Calculated properties

formula & symmetry & system & theory & remark & result & measured \\
\hline
AgSbTe2 & No. 12 & - & HSE & - & computed band gap Eg 0.0 eV & AgSbTe2 (Fm-3m): band gap = 0.01 eV (very narrow gap, indirect) \\
TiVN2 & No. 123 & - & r²SCAN & doubtful: a missing or small moment may come from starting with too little spin, or none & TiN–VN mixing energy (Fm-3m endmembers as reference) 5.707 meV per atom & - \\
In6PAs5 & No. 146 & - & r²SCAN & - & computed max. energy gap near EF 0.282 eV; computed energy of the lowest unoccupied state relative to the highest occupied state 0.282 eV & - \\
Cs2TeI4 & I4/mmm & neutral I vacancy, 28-atom cell & DFT-LDA & - & total spin magnetic moment of the cell 1 μB; largest on-site spin moment 0.647 μB & - \\
K2Au4AsPSe8 & No. 16 & - & r2SCAN+D3(BJ) & doubtful & average electron effective mass 0.87 m0 & - \\
PH4I & No. 129 & sheet, 1L nanosheet & rVV10 & - & formation enthalpy -0.1 eV/atom & - \\
Fe2Ge (110) surface & No. 139 & 10.8 Å thick & HISS & - & computed band gap Eg 0.0 eV & - \\
In7P2As4Sb & R3m & neutral In vacancy (site 1 of 7), 42-atom cell & r²SCAN & doubtful: the moment doesn't fit the electron count, so bands are partly filled on this k-mesh & total spin magnetic moment of the cell 1.817 μB; largest on-site spin moment 0.376 μB & - \\